Ca2Cu2ZnO2S2 in I4/mmm, no. 139 (+3% (100) biaxial strain) was studied in DFT (r2SCAN), where its volume equals 15.2 Å³ per atom.
Within HSE06+D3, C4H10N4O2 in P-1 (at 4 GPa) is found to have a lattice constant a of 4.860 Å, a lattice constant b of 7.440 Å, a lattice constant c of 8.481 Å, a density of 1.716 g/cm³ and a mean distance to the nearest neighbour of 1.085 Å.
Ga2ScAl3N4P2 in Cm, no. 8 (-1% (001) biaxial strain) was studied in hybrid DFT (HSE06), where its computed band gap equals 0.78 eV.
MgLa2CoO6 in R-3, no. 148 (-0.8% axial strain in the [0001] direction) was studied in DFT (r2SCAN), where its magnetic moment equals 0.10 μB per atom.